Calculated properties

* Al(N(CH3)2)3 adsorbed on Al/Ni-terminated NiAl(110) precovered with 12.2 Al per nm², 1.64 nm² surface supercell: rev-vdW-DF2 shortest bond from adsorbate Al to surface Al 2.57 Å, shortest N-Al distance (adsorbate N, surface Al) 1.99 Å, largest Al-N bond length inside the adsorbate 2.00 Å, largest C-N bond length inside the adsorbate 1.50 Å